PBE run on Hf2HF (P-4m2), at 6 GPa (remark: doubtful) finished: c lattice constant = 5.231 Å, mean distance to the closest neighbouring atom = 2.013 Å, average distance from the Hf site to its 4 nearest neighbors = 2.074 Å
PBEsol run on Pb2CGe (P-4m2) (remark: doubtful) finished: c lattice constant = 6.162 Å